ZnSe(110) (F-43m) deposited on PbZrO3(001) (Pbam) was studied in r2SCAN+rVV10, where its work of separation per unit area equals 0.668 J/m^2, its shortest interfacial contact distance equals 2.02 Å and its interface dipole equals 1.72 eV.